DFT results

compound & symmetry & theory & remark & mixing energy relative to Au$_{3}$Sn and Ag$_{3}$Sn in the Cmcm structure [meV atom⁻¹] \\
\hline
Ag5AuSn2 & Amm2 & AM05 & doubtful: it includes the strain energy of another functional's geometry & -17.42 \\